MoAl₂ (space group Fddd) / DFT-r2SCAN / magnetic moment 0.0 Bohr magnetons per atom